Simulation summary

At the r2SCAN level, an O atom (bonded to 1 In, 1 Ga and 2 Zn at 1.87 to 2.15 Å) in amorphous-phase InGaZnO4 (quenched, defect-free, sample ID 3) (remark: such values missed their lab check; a learned potential made the glass) shows a quadrupole coupling C_Q of ¹⁷O of -1.55 MHz and a field-gradient asymmetry η of 0.57.